Simulation summary

Formula	System	Functional	Remark	Electronic energy change of the reaction, ΔE [eV]	Gibbs free energy of reaction at 200 °C and 1 bar partial pressure of each gas [eV]	Gibbs free energy of reaction at 300 °C and 1 bar partial pressure of each gas [eV]	Gibbs free energy of reaction at 400 °C and 1 bar partial pressure of each gas [eV]
reaction Mo(PF3)6(g) + 18 chd(g) → Mo(s) + 18 C6H6(g) + 6 PH3(g) + 18 HF(g)	chd: 1,3-cyclohexadiene	RPBE//rev-vdW-DF2	this method missed its lab check, putting depositions too far uphill	3.21	-14.40	-17.56	-20.75
reaction Ni(iPr-dad)2(g) + 2/3 Si3H8(g) → NiSi2(s) + 4 CH3C(CH2)NH2(g) + 2 C2H4(g) + 2/3 H2(g)	iPr-dad: 1,4-diisopropyl-1,4-diazabutadiene	RPBE//rev-vdW-DF2	this method missed its lab check, putting depositions too far uphill	-1.15	-5.20	-6.03	-6.86